Calculated properties

Compound & System & Theory & Remark & Initial-state chemical shift of the Ga 1s binding energy from its mean in the defect-free film [eV] & Initial-state Ga 1s core-level binding energy shift relative to the same atom in the defect-free structure [eV] \\
\hline
InGaZnO$_{4}$ in the amorphous state & Ga atom (bonded to 4 O; 2.69 Å from the defect) at interstitial H (charge -1; as H on metal; nearest metals Ga at 1.8 Å, In at 1.9 Å, Ga at 2.7 Å, Zn at 3.0 Å and In at 3.1 Å) & r²SCAN & not checked against measurements; a learned potential made the glass; usually not the lowest form at this charge; without the cell's charged background, about 0.2 eV higher per unit of positive charge; with the core hole its sign may differ & -0.07 & -0.04 \\